Calculated properties

crystal & system & theory & remark & lower bound on the imaginary frequency of the transition state [cm-1] \\
\hline
(101)-oriented alpha-cristobalite SiO2 with a silanol number of 4.9 OH/nm2 (all single silanols) & reaction O-WF3(OH)2* + H2O → O-WF2(OH)3* + HF (co-reactant's ligand exchange; following O-H* + WF6 → O-WF5* + HF and then O-WF5* + H2O → O-WF4(OH)* + HF and then O-WF4(OH)* + H2O → O-WF3(OH)2* + HF; the grafted W is bonded to one O of the surface), computational cell spanning 1.63 nm^2 & r2SCAN+rVV10 & so low a frequency is only rough & 83 \\